First-principles data

At the DD-PBE0 on HSE06 geometries level, a defect pair of a Mn atom occupying a Ga lattice site and a N interstitial in GaN (charge +1, spin 2, about Cs symmetry, nucleus: Ga with 4 N at 1.89 to 1.91 Å, 3.54 Å from the atom with the most spin) (remark: a state with opposed spins is lower; not HSE06's ground state) shows a ⁶⁹Ga quadrupolar coupling constant C_Q of 36.0 MHz and a local spin population from Voronoi analysis of -0.006 electrons.